{"formula": "O vacancy with added S near the amorphous SiO₂/amorphous InGaZnO₄ interface", "case": "0.8 Å from interface 1 on the amorphous InGaZnO₄ side", "xc": "r²SCAN", "remark": "one site in one model; a metastable level in HSE06; the glass itself may hold the carrier; includes a wider rearrangement of the stack; the same calculation in HSE06 missed its lab check", "transition level above valence band of amorphous InGaZnO4 (+3/+2) [eV]": 0.74, "transition level above valence band of amorphous InGaZnO4 (+2/+1) [eV]": 1.13}